fluorinated wurtzite ZnO(10-10) slab, 11.9 F per nm², surface Zn atom (bonded to O and 2 F, and to 2 F of the adsorbate; 2.6 Å below the adsorbate-free surface's top heavy atom) beside intact adsorbed MoF6, surface coverage 0.75 nm⁻² / r2SCAN ΔSCF on r2SCAN+rVV10 geometries (remark: its lab check passed, but had no case like this; the surface is metastable, as it has a lower form; partly dissociated, with a bond stretched by over 18%; its calibration, in a metal, may not carry over; at best metastable, as a reacted form is lower; a bond of the surface opens) / Zn 2p3/2 BE (vs. E_vac of the adsorbate-free surface, one-point calibration to experiment) 1029.11 eV